DFT results

Calculations on a 2D form of InS [P6₃/mmc] (4 layers thick) with PBE+D3(BJ) yield a valence band maximum below the vacuum level of 5.9 eV.
Calculations on Bi₈Te₅Se [P2/m] with PBE+D3(BJ) yield a cell volume per atom of 33 Å³ per atom.
With GGA-PBEsol, we obtain for Hf substituting for Ta in Ta3Sn [Pm-3n] (8.33% Hf) an a-axis length of 5.282 angstrom, a mean dopant–neighbour distance over the 14 closest atoms of 3.085 angstrom and a ΔV_atom/V_atom of 1.100 %.
With PET-OMat-S+D3(BJ) (machine-learned potential), we obtain for a neutral Ga interstitial in Ga2TeSe [P3m1] (48-atom cell, from the pure elements) a ΔE_f of 0.8 eV.